DFT results

Task: estimate the GGA-PBEsol result for ZrTiGe2O8 in Immm (at 5 GPa).
Answer: calculated band gap 1.5 eV

Task: estimate the LDA result for ZrPbAg<sub>2</sub>S<sub>2</sub>Se<sub>2</sub> in C2, no. 5.
Answer: calculated band gap 0.0 eV

Q: What does r2SCAN-L give for chalcopyrite cadmium germanium phosphide in I-42d, no. 122?
A: The calculated band gap is 1.0 eV.
In experiments on CdGeP2 (I-42d), the band gap is 1.8 eV.

Q: What does SCAN0 give for AgLiBa<sub>2</sub>P<sub>2</sub> in C2/m, no. 12?
A: The calculated band gap is 2.1 eV.

Task: estimate the BLYP result for Cd<sub>2</sub>CaCs<sub>2</sub>Se<sub>4</sub> in C2/m, no. 12.
Answer: calculated band gap 1.6 eV

Q: What does HISS give for Ga<sub>2</sub>NP in R3m, no. 160 (-3% equibiaxial strain in (0001))?
A: The calculated band gap is 0.0 eV.

Task: estimate the LDA result for CdZn4S2Se3 in R3m.
Answer: calculated band gap 1.2 eV

Task: estimate the optB88-vdW result for Ti6HfNb2In3 in Cmmm.
Answer: calculated band gap 0.0 eV